First-principles data

## chlorine at the Σ7 (321)[-111] symmetric tilt grain boundary in fcc rhodium, areal solute density 1/0.81 nm⁻²
r2SCAN results
remark: this method missed its lab check
min E_seg vs. substitutional solute in bulk Rh (E_seg < 0: segregation favored): -1.62 eV